Computed values

1. ordered ZnS0.25Se0.5Te0.25 in R3m, rhombohedral, As-for-S substitution (As_S), 1 in 4: GGA-PBEsol computed maximum gap around the Fermi energy 0.775 eV, computed gap between the highest occupied and lowest unoccupied levels 0.000 eV
2. Ta4Re3Ir in Pmmm, orthorhombic: vdW-DF3-opt1 (remark: doubtful: it includes the strain energy of another functional's geometry) E_form -0.38 eV/atom
3. RhCo2Ni in P3m1, trigonal: SevenNet-0 (machine-learned potential) (remark: without LO-TO splitting) highest Γ-point phonon frequency 287 1/cm
4. RbGeVCl6(11-20) surface in P312, trigonal, 13.0 Å film: HLE16 E_vac − E_VBM 7.55 eV
5. ordered Cd0.2Zn0.8S0.6Se0.4(100) surface in I-4m2, tetragonal, 5.9 Å film: r²SCAN surface energy 0.49 J m-2
6. Ta4InC3 in P63/mmc, hexagonal: PET-OMat-S (machine-learned potential) C44 136.8 GPa, Poisson's ratio (Hill) 0.253
7. AgZn4(110) surface in I4/m, tetragonal, 4.3 Å film: LDA WF 4.37 eV
8. CuAlSeTe(010) surface in Cc, monoclinic, 16.3 Å film: MACE-MPA-0+D3(BJ) (machine-learned potential) surface energy 0.56 J m-2
9. ordered In2.5Al0.5NAs2 in P3m1, trigonal, Si-for-As substitution (Si_As) (site 1 of 4), 1 in 12: r²SCAN energy of substitution 1.52 eV
10. ordered Zn1.5Cd1.5BPO7 in P1, triclinic: mBJ computed bandgap energy 5.02 eV
11. ZrIrCuAl in F-43m, cubic, neutral Ir monovacancy (V_Ir), 32-atom cell: GGA-PBEsol electronic DOS in a window of about ±0.4 eV centered on the Fermi energy 0.585 states/eV per atom
12. ZrSSe in P2/m, monoclinic, isolated sheet, 2 layers: vdW-DF E_vac − E_VBM 5.92 eV
13. InAl3P4 in Pm, Zn substituting for Al (site 2 of 3), 1 in 12: WC (remark: doubtful: it includes the strain energy of another functional's geometry) energy of substitution 1.46 eV
14. Y3MnAl3Ge2(10-10) surface in P-62m, hexagonal, 11.9 Å film: HSE06 (remark: not the ground state) net magnetization 0.36 μB per atom
15. BaSnO3(11-20) surface in R-3, rhombohedral, 11.4 Å film: GGA-PBEsol EA 3.14 eV; vs experiment: BaSnO3 (Pm-3m): electron affinity 3.91 eV
16. Ga4Al3N3P4 in Cm, monoclinic, C-for-N substitution (C_N) (next to 4 Al), 1 in 9: GGA-PBEsol energy of substitution 2.24 eV